Cl diffusion along the Σ5 (001) twist grain boundary in bcc Mo by r²SCAN (remark: this method missed its lab check) → migration barrier of the Cl_Mo–V_Mo complex in the [310] direction 1.44 eV, migration barrier of the Cl_Mo–V_Mo complex in the [-130] direction 1.44 eV, Em(Cl_i) along [310], interstitial or interstitialcy 1.45 eV, Em(Cl_i) along [-130], interstitial or interstitialcy 1.45 eV